## clean Ru(0001), reaction Hf(NEtMe)4 → C12H31HfN4* + H* (by C-H scission; Hf(NEtMe)4 = tetrakis(ethylmethylamido)hafnium) at a full inhibitor layer of butanal (bound by butanal → C4H7O* + ½ H2; 3.8 per nm²), less one molecule per cell,, 1.57 nm² cell
rev-vdW-DF2//r²SCAN+rVV10 results
remark: not checked against measurements; the inhibitors move aside, over an unknown barrier
transition-state energy (relative to the separated reactants): -0.01 eV
activation barrier (from the adsorbed state): 0.96 eV
shift of the transition-state energy by the inhibitor (inhibited less uninhibited surface, each at its best site): 2.70 eV
reaction energy (from the separated reactants to the adsorbed products): -0.90 eV

## a-Si3N4 with 4.3 NH2/nm² and 4.3 NH/nm², reaction Mo(CO)6 → MoC6O6(NH2)* (in which the surface's Si-N bond parts, with what it took from the surface in brackets) at a full inhibitor layer of hexafluoroacetylacetone (enol) (bound by Hhfac + NH2* → C5HO2F6* + NH3; 1.7 per nm²), 1.16 nm² cell
ωB97M-V//r²SCAN+rVV10 results
remark: not checked against measurements; its edge-sharing tetrahedra may be unusually reactive; one patch of a glass that a learned potential made; the slab has a lower form
transition-state energy (relative to the separated reactants): 1.44 eV
activation barrier (from the adsorbed state): 1.93 eV
shift of the transition-state energy by the inhibitor (inhibited less uninhibited surface, each at its best site): 0.27 eV
reaction energy (from the separated reactants to the adsorbed products): 0.07 eV

## amorphous SiO2 with 4.1 OH per nm², reaction O-H* + MoOF4 → O-MoOF3* + HF at a full inhibitor layer of (dimethylamino)trimethylsilane (bound by SiMe3(NMe2) + H* → SiC3H9* + C2H7N; 2.8 per nm²), 1.45 nm² cell
r²SCAN+rVV10 results
remark: not checked against measurements; an unconfirmed saddle; one patch of a glass that a learned potential made; the slab has a lower form
transition-state energy (relative to the separated reactants): 0.86 eV
activation barrier (from the adsorbed state): 1.37 eV
shift of the transition-state energy by the inhibitor (inhibited less uninhibited surface, each at its best site): 1.45 eV

## amorphous hydrogenated silicon carbonitride (a-SiCN:H) containing 39 at.% hydrogen (Si36N22C28H54 model), reaction Si-H + H2S → Si-SH + H2 of one molecule with one Si-H bond, at one 1.5 Å bond picked for a low transition state, with the attacked Si bonded to 2 H, 1 N and 1 C, and the leaving H to 1 Si
rev-vdW-DF2 on r²SCAN+rVV10 geometries results
remark: barely checked against measurements; the glass is a bond-switching model; probably about 0.2 eV too low, to judge by coupled cluster on molecules
transition-state energy (relative to the free gas and the empty glass): 1.31 eV
activation barrier (from the molecule's lowest state beside the bond): 1.74 eV

## OH-terminated amorphous HfO2 (6.7 OH nm⁻²), reaction O-H* + Hf(NEtMe)4 → O-Hf(NEtMe)3* + HNEtMe (Hf(NEtMe)4 = tetrakis(ethylmethylamido)hafnium) at a full inhibitor layer of butanethiol (bound by BuSH + OH* → C4H9S* + H2O; 3.3 per nm²), less one molecule per cell,, 1.19 nm² cell
rev-vdW-DF2//r²SCAN+rVV10 results
remark: not checked against measurements; one patch of a glass that a learned potential made
transition-state energy (relative to the separated reactants): -0.75 eV
activation barrier (from the adsorbed state): 0.27 eV
shift of the transition-state energy by the inhibitor (inhibited less uninhibited surface, each at its best site): 1.01 eV
reaction energy (from the separated reactants to the adsorbed products): -1.39 eV
reaction energy (from the separated reactants to the separated products): -1.26 eV

## bare TiN(100) slab, reaction Mo(PhEt)2 → Mo(PhEt)* + PhEt* (Mo(PhEt)2 = bis(ethylbenzene)molybdenum) at a full inhibitor layer of pyridine (bound by pyridine → C5H4N* + ½ H2; 4.5 per nm²), less one molecule per cell,, 1.78 nm² cell
rev-vdW-DF2//r²SCAN+rVV10 results
remark: not checked against measurements; a structure isn't fully relaxed; from a constrained structure, not a true saddle
transition-state energy (relative to the separated reactants): 4.81 eV
shift of the transition-state energy by the inhibitor (inhibited less uninhibited surface, each at its best site): 4.61 eV

## amorphous Al2O3 with 7.2 OH per nm², reaction MoCl5 → MoCl4* + Cl* at a full inhibitor layer of 1,3-diisopropylimidazol-2-ylidene (bound by IiPr → IiPr*; 0.9 per nm²), 1.11 nm² cell
rev-vdW-DF2//r²SCAN+rVV10 results
remark: not checked against measurements; from a constrained structure, not a true saddle; one patch of a glass that a learned potential made; the slab has a lower form
transition-state energy (relative to the separated reactants): -0.82 eV
activation barrier (from the adsorbed state): 1.06 eV
shift of the transition-state energy by the inhibitor (inhibited less uninhibited surface, each at its best site): 0.60 eV

## SiBCN glass (H atomic fraction 8%, model stoichiometry Si28B24N54C8H10), reaction B-N + H2O → B-OH + H-N of one molecule with one B-N bond, at one 1.45 Å bond picked for a low transition state, with the attacked B bonded to 3 N, and the leaving N to 1 H and 2 B at angles of 104° and 118° to the bond
r²SCAN on r²SCAN+rVV10 geometries results
remark: barely checked against measurements; the glass is a bond-switching model; this glass's gap and easiest reactions may be those of defects; probably about 0.2 eV too low, to judge by coupled cluster on molecules; the attacked bond doesn't fully break
transition-state energy (relative to the free gas and the empty glass): -0.05 eV

## clean Mo(110), reaction Mo(CO)6 → Mo(CO)5* + CO* at a full inhibitor layer of aniline (bound by aniline → C6H6N* + ½ H2; 2.6 per nm²), 1.54 nm² cell
optB88-vdW//r²SCAN+rVV10 results
remark: not checked against measurements
transition-state energy (relative to the separated reactants): 0.94 eV
activation barrier (from the adsorbed state): 1.54 eV
shift of the transition-state energy by the inhibitor (inhibited less uninhibited surface, each at its best site): 5.26 eV
reaction energy (from the separated reactants to the adsorbed products): -0.62 eV

## clean Pt(111), reaction MoO2Cl2 → MoO2Cl* + Cl* at a full inhibitor layer of aniline (bound by aniline → aniline*; 1.8 per nm²), 1.67 nm² cell
r²SCAN+rVV10 results
remark: not checked against measurements; an unconfirmed saddle
transition-state energy (relative to the separated reactants): -1.63 eV
shift of the transition-state energy by the inhibitor (inhibited less uninhibited surface, each at its best site): -0.04 eV

## organosilicate glass (SiCOH) with one methyl group to each Si (modelled as Si22C22O33H66), reaction Si-O + HF → Si-F + H-O of one molecule with one Si-O bond, at one 1.64 Å bond picked for a low transition state, with the attacked Si bonded to 2 O and 2 C, and the leaving O to 2 Si at an angle of 137° to the bond
r²SCAN on r²SCAN+rVV10 geometries results
remark: barely checked against measurements; the glass is a bond-switching model; probably about 0.2 eV too low, to judge by coupled cluster on molecules; the highest of 2 saddles
transition-state energy (relative to the free gas and the empty glass): 0.70 eV
activation barrier (from the molecule's lowest state beside the bond): 1.09 eV

## (2×1)-reconstructed Si(100) with each dimer capped by one NH2 and one H (NH2 groups all on the same side of the row), reaction NH2* + aniline → NHPh* + NH3, 1.18 nm² cell
ωB97M-V//r²SCAN+rVV10 with a CCSD(T) cluster correction results
remark: r2SCAN+rVV10 missed its lab check on barriers
transition-state energy (relative to the separated reactants): 0.96 eV